First-principles data

fluorine substituting for oxygen in amorphous indium gallium oxide with In:Ga = 1:1, in place of an O atom that was bonded to two Ga (1.82, 2.01 Å) and two In (2.16, 2.20 Å) / DD-PBE0 (remark: a learned potential made the glass; not checked against measurements; one site in one model) / Fermi level, counted upwards from the conduction band minimum, at which the ion takes two electrons and parts into a neutral O vacancy and a distant ion (charge +1): 0.12 eV
chlorine substituting for oxygen in amorphous indium zinc oxide with In:Zn = 1:1, fourfold O site in the pristine host, with Zn at 1.93 Å and In at 2.11, 2.13 and 2.62 Å / DD-PBE0 (remark: a learned potential made the glass; not checked against measurements; one site in one model; includes a lasting rearrangement of the glass) / Fermi level, counted upwards from the conduction band minimum, at which the ion takes two electrons and parts into a neutral O vacancy and a distant ion (charge +1): 0.67 eV
fluorine incorporated in place of oxygen in an amorphous oxide of In, Ga and Zn in the atomic ratio 1:1:2, O site originally coordinated by Ga (1.90 Å), two Zn (2.08 and 2.25 Å) and In (2.09 Å) / DD-PBE0 (remark: a learned potential made the glass; not checked against measurements; one site in one model; includes a lasting rearrangement of the glass) / Fermi level, counted upwards from the conduction band minimum, at which the ion takes two electrons and parts into a neutral O vacancy and a distant ion (charge +1): -0.54 eV